Computed values

formula; space group; case; functional; remark; result
monoclinic BaSrBi2Sb2; Cm, No. 8; cell parameters taken from BaCaBi2Sb2; DFT (PBE); -; density of states within about 0.2 eV of the Fermi level 0.502 states/eV per atom
SnSi2CGe2; P3m1; -; DFT (PBE); doubtful: the cell's symmetry or starting geometry may have kept it from a lower structure; density of states within about 0.2 eV of the Fermi level 0.229 states/eV per atom
cubic perovskite SrNbO3; -; -; PBEsol+SOC; doubtful; density of states within about 0.2 eV of the Fermi level 0.248 states/eV per atom
hexagonal SnMoTe4; P-6m2, No. 187; -; LAK; -; density of states within about 0.2 eV of the Fermi level 0.341 states/eV per atom
hexagonal W3Mn3Pt2; P-6m2, No. 187; +3% biaxial strain parallel to (11-20), zero out-of-plane strain; DFT (PBEsol); -; "density of states within about 0.2 eV of the Fermi level 0.990 states/eV per atom; energy relative to the unstrained cell 45.78 meV/atom; mean in-plane stress, positive in tension 16.78 GPa"
La2RuAlO6; P4/mmm; at 12 GPa; DFT (PBEsol); -; "density of states within about 0.2 eV of the Fermi level 0.336 states/eV per atom; largest spin moment on one atom 0.028 μB"
tetragonal TlAsGe2N4; I-4, No. 82; 8 GPa; DFT (PBEsol); -; density of states within about 0.2 eV of the Fermi level 0.488 states/eV per atom
hcp La; P63/mmc; +1.6% biaxial strain in the (0001) plane; DFT (PBEsol); -; "density of states within about 0.2 eV of the Fermi level 1.835 states/eV per atom; mean Fermi velocity 3.674 10⁵ m/s; energy relative to the unstrained cell 2.458 meV/atom; mean in-plane stress, positive in tension 0.706 GPa"
orthorhombic V3Mn3Sn2; Amm2, No. 38; (001)-plane biaxial strain: +1.6%; WC; -; "density of states within about 0.2 eV of the Fermi level 0.844 states/eV per atom; spin polarisation near the Fermi level 21.75 %; largest spin moment on one atom 1.433 μB"
rhombohedral Mn2Co4SnSb; R-3m, No. 166; -; rVV10; doubtful; "density of states within about 0.2 eV of the Fermi level 0.264 states/eV per atom; spin polarisation near the Fermi level 96.78 %"
CaPbRu2O6; Imm2; -; DFT (PBE); -; "density of states within about 0.2 eV of the Fermi level 0.620 states/eV per atom; spin polarisation near the Fermi level -30.85 %; largest spin moment on one atom 1.131 μB"
cubic IrCuAl; F-43m, No. 216; -; AM05; -; "density of states within about 0.2 eV of the Fermi level 0.452 states/eV per atom; mean Fermi velocity 4.954 10⁵ m/s"